DFT results

1. (1,3-cyclohexadiene)(methylcyclopentadienyl)iridium adsorbed on Ir(111), with a quarter layer of O in fcc hollows (2×2), coverage 0.98 per nm², intact: r2SCAN+rVV10 shortest bond from adsorbate C to surface Ir 2.11 Å, largest change in C-H bond length on adsorption 0.159 Å, largest change in Ir-C bond length on adsorption 0.108 Å, largest change in C-C bond length on adsorption 0.054 Å